## WPd₂In [P4/mmm]
DFT-HSE06 results
C33: 251.9 GPa
C44: 82.90 GPa
polycrystalline Poisson's ratio ν (Hill average): 0.324
longitudinal acoustic velocity (polycrystalline average): 4.660 km s⁻¹
transverse sound velocity vt of the polycrystalline aggregate: 2.376 km s⁻¹
elastic Debye temperature θD: 314.2 K

## Ti₄GaSi [I422]
DFT-HSE06 results
C33: 305.7 GPa
C44: 119.5 GPa
polycrystalline Poisson's ratio ν (Hill average): 0.219
longitudinal acoustic velocity (polycrystalline average): 7.397 km s⁻¹
transverse sound velocity vt of the polycrystalline aggregate: 4.436 km s⁻¹
elastic Debye temperature θD: 581.8 K

## Ca₃CuAg₂ [P4/mmm]
DFT-HSE06 results
C33: 44.80 GPa
C44: 13.88 GPa
polycrystalline Poisson's ratio ν (Hill average): 0.331
longitudinal acoustic velocity (polycrystalline average): 3.406 km s⁻¹
transverse sound velocity vt of the polycrystalline aggregate: 1.711 km s⁻¹
elastic Debye temperature θD: 194.1 K

## Ca₃CuAl₃Si₂ [P-62m]
DFT-PBEsol results
C33: 140.6 GPa
C44: 69.47 GPa
polycrystalline Poisson's ratio ν (Hill average): 0.178
longitudinal acoustic velocity (polycrystalline average): 6.859 km s⁻¹
transverse sound velocity vt of the polycrystalline aggregate: 4.295 km s⁻¹
elastic Debye temperature θD: 524.1 K